Relaxed structures from a DFT study of interstitial H in amorphous In-Ga-Sn oxide (In:Ga:Sn = 1:1:1)

They can include metastable forms and reference structures, such as a clean host or a free molecule. Learned potentials proposed many of the starting structures, and made any amorphous part.

A periodic cell (Ga19HIn19O95Sn19, charge -1), relaxed in r2SCAN:
153
Lattice="12.4022 0 0 0 12.4022 0 0 0 12.4022" pbc="T T T"
O 9.019 2.223 0.016
O 1.689 4.604 0.056
In 9.674 4.328 0.17
O 2.463 7.596 0.17
O 12.272 7.356 0.302
O 3.6 10.441 0.323
O 3.631 2.64 0.385
O 6.374 10.247 0.644
Sn 7.329 1.368 0.67
Sn 1.598 2.672 0.747
O 10.277 9.674 0.737
Ga 10.581 7.817 0.917
O 1.231 0.496 1.012
Ga 11.755 0.748 1.128
Sn 5.14 3.977 1.085
O 7.582 7.397 1.217
Ga 4.943 11.34 1.177
O 11.963 2.577 1.528
In 1.279 6.275 1.496
O 4.852 7.671 1.583
Ga 9.197 11.23 1.62
In 3.032 9.063 1.75
O 4.033 0.305 2.016
O 6.107 2.43 2.002
O 9.16 4.501 2.176
O 10.672 12.176 2.222
O 7.858 0.335 2.296
O 3.592 4.665 2.267
In 6.611 8.977 2.257
O 6.087 5.31 2.451
O 9.915 7.203 2.623
O 1.965 2.562 2.715
Sn 7.99 6.125 2.746
O 12.354 7.855 2.724
O 0.142 5.009 2.824
O 8.478 10.028 2.788
O 1.695 10.343 2.779
In 2.071 0.058 2.935
O 2.577 7.363 2.932
O 4.73 10.066 2.904
Ga 5.025 1.391 3.061
Sn 4.352 6.363 3.193
Sn 0.011 2.878 3.576
O 0.389 0.821 3.909
Ga 2.889 3.712 3.91
Sn 11.539 6.408 3.928
O 7.556 7.878 3.882
O 10.546 2.306 3.989
Ga 9.329 3.697 3.95
Ga 7.726 0.803 4.077
Sn 0.717 9.155 4.058
Sn 9.467 8.957 4.201
O 11.262 10.04 4.217
O 4.271 2.513 4.332
O 7.777 2.627 4.33
O 5.938 0.46 4.395
In 10.992 12.358 4.358
O 8.235 5.202 4.527
Ga 4.004 10.454 4.628
O 3.378 12.216 4.646
O 3.375 5.306 4.678
O 10.788 4.801 4.936
O 5.137 7.132 4.907
O 8.961 12.18 4.874
O 1.315 3.515 4.975
O 0.502 7.44 5.128
O 10.198 7.341 5.235
O 2.336 9.675 5.314
Sn 4.528 1.093 5.828
Ga 7.02 3.494 5.809
In 6.719 8.255 5.836
O 8.54 9.648 5.828
O 5.332 9.927 5.754
Sn 9.483 5.692 6.333
Sn 4.204 5.949 6.373
O 5.81 4.661 6.523
O 11.043 11.984 6.464
O 8.612 3.829 6.657
H 11.19 9.63 6.737
O 6.148 2.071 6.779
Ga 1.119 7.273 6.808
Sn 9.034 11.464 6.802
O 7.864 6.709 6.925
O 12.006 2.234 7.045
O 2.928 7.388 7.033
O 3.202 2.05 7.076
In 1.335 3.522 7.071
Ga 2.159 9.995 7.184
O 4.43 12.111 7.247
O 1.589 11.736 7.289
O 0.627 5.648 7.378
O 7.072 11.783 7.353
O 8.982 1.04 7.529
O 3.161 4.628 7.5
Sn 5.543 10.534 7.741
O 0.851 8.826 7.796
O 6.656 8.93 7.848
Sn 12.268 0.371 7.862
In 10.033 2.872 7.881
O 5.235 6.76 7.936
O 10.335 5 8.086
O 3.714 9.783 8.249
In 4.628 3.362 8.272
Ga 6.807 5.883 8.256
In 2.978 0.484 8.502
Sn 7.181 1.124 8.452
O 10.281 7.753 8.488
Sn 11.338 9.539 8.453
O 9.415 10.445 8.5
In 8.403 8.593 8.821
In 3.748 7.665 9.045
Ga 1.225 5.611 9.126
O 1.154 1.127 9.212
O 5.361 1.484 9.234
O 0.919 3.83 9.214
O 6.176 4.449 9.238
O 11.978 11.346 9.259
O 10.957 1.772 9.497
O 8.229 2.596 9.577
O 7.963 6.603 9.592
In 10.529 6.182 9.876
O 5.634 10.809 9.879
O 2.803 5.995 10.007
O 0.161 6.756 10.041
O 7.865 12.396 10.04
O 3.564 3.134 10.143
O 2.307 8.89 10.098
Ga 12.152 2.988 10.285
O 11.372 9.098 10.509
Ga 7.186 3.753 10.584
O 3.145 12.262 10.559
In 3.818 10.177 10.696
In 9.555 0.947 10.779
O 10.922 4.265 10.937
O 4.914 8.116 10.851
O 7.993 9.129 10.863
In 0.992 12.31 11.005
Ga 3.08 4.561 11.146
In 4.5 1.516 11.178
Sn 0.815 8.302 11.214
Sn 7.147 10.899 11.235
O 0.651 2.026 11.534
In 7.756 7.095 11.6
Ga 11.301 10.422 11.814
O 11.239 12.333 11.848
O 6.191 2.819 11.901
O 7.774 4.925 11.852
O 9.824 6.66 11.996
O 0.759 10.324 11.955
O 4.585 5.33 12.073
Ga 4.278 7.166 12.245
O 5.837 0.181 12.269
O 8.552 11.899 12.393

A periodic cell (Ga19HIn19O95Sn19, charge -1), relaxed in HSE06:
153
Lattice="12.4022 0 0 0 12.4022 0 0 0 12.4022" pbc="T T T"
O 8.988 2.224 0.013
O 1.71 4.619 0.087
In 9.66 4.32 0.16
O 2.461 7.608 0.178
O 12.282 7.412 0.312
O 3.603 10.421 0.327
O 3.628 2.643 0.384
O 6.367 10.266 0.643
Sn 7.314 1.367 0.68
O 10.295 9.703 0.7
Sn 1.606 2.692 0.761
Ga 10.574 7.845 0.888
O 1.238 0.504 1.02
Ga 11.764 0.752 1.144
Sn 5.142 3.971 1.093
O 7.59 7.396 1.199
Ga 4.929 11.342 1.176
O 11.979 2.577 1.527
In 1.263 6.301 1.503
O 4.864 7.667 1.588
Ga 9.213 11.23 1.602
In 3.047 9.049 1.767
O 4.025 0.293 2.037
O 6.082 2.417 2.004
O 9.17 4.526 2.159
In 6.618 8.977 2.229
O 10.667 12.188 2.227
O 7.855 0.347 2.294
O 3.637 4.635 2.298
O 6.107 5.319 2.427
O 9.928 7.237 2.605
O 1.957 2.585 2.719
Sn 8.002 6.14 2.73
O 12.386 7.846 2.745
O 0.136 5.025 2.832
O 8.494 10.019 2.758
O 1.708 10.326 2.797
In 2.066 0.041 2.944
O 2.606 7.33 2.913
O 4.729 10.057 2.905
Ga 5.01 1.386 3.078
Sn 4.372 6.344 3.193
Sn 0.018 2.892 3.564
O 0.378 0.824 3.878
Ga 2.892 3.706 3.932
Ga 9.326 3.714 3.948
Sn 11.534 6.422 3.931
O 7.55 7.888 3.854
O 10.561 2.344 3.982
Ga 7.719 0.818 4.069
Sn 0.707 9.159 4.072
Sn 9.466 8.96 4.179
O 11.262 10.035 4.205
O 7.771 2.64 4.322
O 5.936 0.472 4.407
O 4.246 2.484 4.356
In 10.989 12.367 4.357
O 8.256 5.224 4.5
Ga 4 10.443 4.627
O 3.386 5.302 4.681
O 3.381 12.205 4.655
O 10.789 4.832 4.942
O 5.148 7.109 4.908
O 8.964 12.215 4.878
O 1.306 3.5 4.983
O 0.48 7.454 5.144
O 10.177 7.348 5.214
O 2.324 9.671 5.319
Sn 4.527 1.078 5.848
Ga 7.022 3.467 5.829
In 6.725 8.255 5.814
O 8.529 9.67 5.779
O 5.324 9.918 5.755
Sn 9.471 5.688 6.318
Sn 4.208 5.933 6.373
O 5.811 4.644 6.516
O 11.035 11.986 6.451
O 8.648 3.807 6.606
H 11.191 9.602 6.724
O 6.15 2.05 6.787
Ga 1.117 7.263 6.812
Sn 9.024 11.467 6.785
O 7.853 6.688 6.907
O 2.923 7.359 7.038
O 3.208 2.022 7.103
O 12.012 2.212 7.085
In 1.327 3.52 7.074
Ga 2.155 9.976 7.191
O 1.577 11.715 7.304
O 4.434 12.105 7.271
O 0.635 5.641 7.397
O 7.069 11.772 7.366
O 8.977 1.029 7.54
O 3.169 4.596 7.476
Sn 5.54 10.519 7.735
O 0.844 8.814 7.799
O 6.662 8.926 7.817
Sn 12.259 0.343 7.867
In 10.029 2.865 7.882
O 5.217 6.749 7.935
O 10.295 5.003 8.087
O 3.717 9.766 8.241
In 4.624 3.353 8.284
Ga 6.794 5.896 8.256
Sn 11.318 9.533 8.435
In 2.958 0.459 8.506
Sn 7.183 1.106 8.461
O 10.259 7.762 8.526
O 9.393 10.421 8.454
In 8.382 8.603 8.835
In 3.741 7.655 9.045
Ga 1.23 5.595 9.141
O 1.135 1.066 9.24
O 0.909 3.817 9.211
O 6.182 4.442 9.22
O 11.9 11.338 9.231
O 5.386 1.501 9.251
O 10.932 1.805 9.527
O 8.212 2.58 9.575
O 7.911 6.641 9.587
In 10.555 6.181 9.872
O 5.637 10.788 9.882
O 2.81 5.978 10.002
O 7.875 12.383 10.043
O 0.176 6.744 10.062
O 2.315 8.887 10.102
O 3.578 3.146 10.155
Ga 12.148 2.99 10.302
O 11.405 9.107 10.494
Ga 7.177 3.744 10.574
O 3.168 12.265 10.56
In 3.825 10.164 10.704
In 9.543 0.956 10.788
O 4.886 8.111 10.851
O 7.981 9.143 10.867
O 10.939 4.282 10.962
In 1.036 12.343 11.063
In 4.505 1.53 11.176
Ga 3.093 4.566 11.166
Sn 0.819 8.315 11.205
Sn 7.142 10.905 11.237
O 0.692 2.053 11.538
In 7.78 7.097 11.59
O 7.807 4.931 11.802
Ga 11.319 10.449 11.772
O 6.192 2.839 11.921
O 0.771 10.359 11.919
O 11.243 12.358 11.855
O 9.837 6.686 11.969
O 4.583 5.333 12.098
O 5.83 0.197 12.276
Ga 4.271 7.168 12.255
O 8.536 11.907 12.396

A periodic cell (Ga19HIn19O95Sn19, charge -1), relaxed in r2SCAN:
153
Lattice="12.4022 0 0 0 12.4022 0 0 0 12.4022" pbc="T T T"
O 2.533 7.573 0.132
In 9.715 4.333 0.183
O 3.604 10.555 0.223
O 3.626 2.679 0.375
O 0.009 7.265 0.416
O 6.303 10.212 0.503
Sn 7.309 1.523 0.68
Sn 1.583 2.649 0.741
O 10.265 9.565 0.901
O 1.232 0.517 1.067
Sn 5.059 4.047 1.095
Ga 10.734 7.737 1.093
Ga 4.967 11.396 1.121
Ga 11.749 0.743 1.222
O 7.528 7.336 1.18
O 11.93 2.597 1.504
In 1.446 6.104 1.464
O 4.807 7.694 1.563
In 3.069 9.143 1.595
Ga 9.104 11.284 1.676
O 4.015 0.325 2
O 6.042 2.51 2.009
O 8.882 4.26 2.101
O 3.434 4.899 2.156
In 6.596 8.973 2.173
O 7.909 0.469 2.259
O 10.695 12.075 2.273
O 5.975 5.335 2.487
O 9.929 6.711 2.472
O 1.928 2.71 2.698
Sn 7.949 6.053 2.721
O 1.795 10.336 2.71
O 0.182 5.054 2.822
O 12.035 8.043 2.81
O 4.761 10.103 2.824
O 8.174 10.203 2.791
O 2.472 7.55 2.925
In 2.061 0.018 2.977
Ga 4.994 1.418 3.045
Sn 4.295 6.463 3.204
Sn 12.348 2.985 3.572
O 7.545 7.843 3.829
O 0.416 0.933 3.873
O 10.511 2.215 3.908
Ga 9.268 3.609 3.875
Sn 11.452 6.4 3.91
Ga 2.82 3.741 3.963
Sn 1.031 8.96 3.951
Ga 7.724 0.765 4.074
Sn 9.419 9.062 4.163
O 4.22 2.535 4.313
In 11.05 0.055 4.394
O 5.922 0.463 4.357
O 7.749 2.574 4.364
O 8.167 5.124 4.521
O 3.295 5.37 4.636
O 12.126 10.402 4.627
Ga 4.106 10.47 4.568
O 3.394 12.207 4.651
O 10.755 4.65 4.779
O 5.037 7.196 4.941
O 9.007 12.159 4.856
O 1.264 3.529 5.014
O 0.598 7.292 5.025
O 10.213 7.201 5.337
O 2.536 9.59 5.28
H 12.076 10.445 5.595
O 5.427 9.974 5.716
Sn 4.533 1.101 5.818
Ga 6.974 3.527 5.778
In 6.726 8.241 5.8
O 8.514 9.62 5.927
Sn 9.444 5.6 6.298
O 5.635 4.595 6.435
Sn 4.088 5.976 6.377
O 11.078 11.816 6.524
O 8.54 3.805 6.702
O 6.154 2.055 6.762
Ga 0.93 7.277 6.788
Sn 9.025 11.453 6.782
O 7.821 6.676 6.905
O 11.933 2.195 7.048
O 3.207 2.066 7.059
In 1.265 3.499 7.089
O 2.744 7.401 7.11
Ga 2.162 10.011 7.079
O 4.444 12.119 7.247
O 1.582 11.745 7.262
O 0.5 5.657 7.404
O 0.532 9.024 7.444
O 7.096 11.753 7.383
O 9 1.01 7.5
O 3.065 4.65 7.512
Sn 5.543 10.521 7.718
Sn 12.252 0.359 7.89
O 5.152 6.744 7.922
O 6.616 8.883 7.86
In 9.96 2.861 7.967
O 10.282 4.979 8.107
In 4.634 3.391 8.207
O 3.681 9.783 8.2
Ga 6.781 5.972 8.297
Sn 7.193 1.117 8.441
O 9.603 10.382 8.412
In 2.971 0.503 8.482
O 10.395 7.806 8.498
In 8.444 8.588 8.698
Sn 11.413 9.521 8.761
In 3.685 7.687 9.035
Ga 1.23 5.613 9.1
O 1.144 1.132 9.2
O 5.392 1.513 9.229
O 0.897 3.829 9.207
O 6.181 4.485 9.197
O 12.089 11.323 9.332
O 10.952 1.691 9.524
O 8.224 2.594 9.534
O 8.014 6.657 9.558
O 5.637 10.841 9.837
In 10.574 6.141 9.878
O 2.786 6.008 10.007
O 0.187 6.816 10.005
O 2.189 8.954 10.019
O 7.93 12.351 9.988
O 3.575 3.131 10.091
Ga 12.165 2.932 10.281
Ga 7.212 3.787 10.538
O 3.143 12.295 10.532
In 3.804 10.201 10.617
O 11.39 9.082 10.729
O 4.85 8.177 10.792
O 8.06 9.149 10.76
In 9.594 0.84 10.855
O 10.959 4.222 10.931
Ga 3.087 4.546 11.093
In 1.013 12.274 11.052
In 4.528 1.551 11.159
Sn 7.176 10.886 11.191
Sn 0.872 8.252 11.309
O 0.684 1.978 11.52
In 7.945 7.149 11.589
O 7.886 4.965 11.741
O 6.194 2.914 11.895
O 11.301 12.273 11.94
O 4.602 5.341 12.006
O 9.967 6.653 11.992
O 0.823 10.267 12.095
Ga 11.361 10.369 12.105
Ga 4.343 7.167 12.192
O 5.883 0.262 12.283
O 9.031 2.218 12.362
O 1.668 4.551 12.355
O 8.603 11.832 12.368

A periodic cell (Ga19HIn19O95Sn19, charge -1), relaxed in HSE06:
153
Lattice="12.4022 0 0 0 12.4022 0 0 0 12.4022" pbc="T T T"
O 2.535 7.59 0.138
In 9.689 4.338 0.175
O 3.621 10.542 0.221
O 3.627 2.687 0.378
O 0.035 7.274 0.425
O 6.305 10.247 0.498
Sn 7.255 1.595 0.694
Sn 1.6 2.655 0.754
O 10.312 9.557 0.916
O 1.268 0.55 1.116
Sn 5.027 4.092 1.078
Ga 10.765 7.739 1.112
Ga 4.962 11.414 1.112
O 7.529 7.339 1.17
Ga 11.791 0.745 1.25
O 11.955 2.603 1.49
In 1.463 6.093 1.471
O 4.82 7.708 1.548
In 3.097 9.138 1.603
Ga 9.099 11.316 1.672
O 4.011 0.315 2.025
O 5.985 2.548 2.011
O 3.44 5.042 2.025
O 8.879 4.283 2.086
In 6.605 8.986 2.149
O 7.898 0.509 2.224
O 10.689 12.103 2.277
O 5.979 5.349 2.463
O 9.931 6.718 2.475
O 1.917 2.858 2.707
Sn 7.951 6.073 2.72
O 1.812 10.314 2.709
O 0.164 5.082 2.838
O 12.054 8.025 2.818
O 4.77 10.095 2.826
O 8.154 10.237 2.765
O 2.489 7.566 2.938
In 2.063 12.375 3.007
Ga 4.98 1.423 3.054
Sn 4.3 6.465 3.183
Sn 12.34 3.034 3.543
O 0.424 0.962 3.826
O 7.528 7.86 3.806
O 10.526 2.244 3.881
Ga 9.265 3.631 3.871
Sn 11.427 6.419 3.928
Sn 1.038 8.947 3.947
Ga 7.731 0.781 4.047
Ga 2.781 3.664 4.119
Sn 9.419 9.114 4.136
O 5.934 0.475 4.346
O 7.744 2.588 4.339
In 11.062 0.091 4.384
O 4.184 2.475 4.352
O 8.178 5.143 4.5
O 3.323 5.32 4.591
Ga 4.114 10.436 4.572
O 12.187 10.439 4.604
O 3.415 12.173 4.667
O 10.751 4.655 4.766
O 9.018 12.2 4.849
O 5.036 7.159 4.931
O 0.586 7.3 5.034
O 1.203 3.487 5.073
O 2.534 9.572 5.282
O 10.224 7.172 5.39
H 12.1 10.476 5.565
O 5.425 9.94 5.728
Sn 4.565 1.054 5.838
Ga 6.981 3.489 5.794
In 6.742 8.224 5.783
O 8.482 9.654 5.891
Sn 9.435 5.583 6.3
O 5.598 4.523 6.402
Sn 4.088 5.94 6.352
O 11.079 11.834 6.492
O 8.584 3.767 6.648
O 6.188 2.001 6.758
Ga 0.931 7.263 6.788
Sn 9.022 11.455 6.76
O 7.793 6.629 6.887
O 3.249 2.022 7.07
O 11.911 2.183 7.109
In 1.207 3.515 7.138
O 2.743 7.358 7.093
Ga 2.163 9.99 7.077
O 1.581 11.722 7.262
O 4.461 12.086 7.27
O 0.485 5.662 7.44
O 7.106 11.72 7.418
O 9.001 0.982 7.525
O 3.053 4.601 7.451
O 0.537 9.002 7.472
Sn 5.552 10.485 7.723
O 6.63 8.853 7.847
Sn 12.255 0.334 7.873
O 5.125 6.715 7.902
In 9.934 2.846 8.006
O 10.232 4.971 8.135
In 4.626 3.38 8.196
O 3.686 9.752 8.191
Ga 6.764 6.008 8.316
O 9.62 10.359 8.361
In 2.966 0.478 8.472
Sn 7.195 1.091 8.453
O 10.378 7.807 8.555
In 8.441 8.609 8.723
Sn 11.414 9.508 8.768
In 3.67 7.669 9.018
Ga 1.19 5.616 9.14
O 1.137 1.101 9.187
O 5.409 1.523 9.237
O 0.867 3.831 9.238
O 6.178 4.485 9.163
O 12.063 11.321 9.307
O 8.195 2.597 9.507
O 10.921 1.711 9.591
O 7.97 6.699 9.566
O 5.648 10.81 9.844
In 10.577 6.134 9.896
O 2.774 5.992 9.978
O 0.174 6.825 10.04
O 2.194 8.945 10.026
O 7.928 12.358 10.013
O 3.583 3.136 10.084
Ga 12.154 2.924 10.33
Ga 7.194 3.791 10.513
O 3.149 12.286 10.516
In 3.812 10.183 10.619
O 11.42 9.109 10.734
O 4.82 8.166 10.774
O 8.06 9.157 10.768
In 9.591 0.818 10.901
O 10.971 4.233 10.973
In 1.016 12.278 11.029
In 4.522 1.565 11.147
Ga 3.084 4.548 11.084
Sn 7.187 10.886 11.194
Sn 0.881 8.268 11.323
O 0.734 1.966 11.522
In 7.972 7.155 11.594
O 7.909 4.972 11.684
O 6.177 2.957 11.899
O 4.618 5.35 11.953
O 9.977 6.658 11.992
O 11.334 12.284 11.963
O 0.839 10.297 12.074
Ga 11.379 10.382 12.12
Ga 4.332 7.165 12.187
O 5.88 0.306 12.298
O 1.67 4.54 12.344
O 8.655 11.772 12.341
O 8.976 2.221 12.353
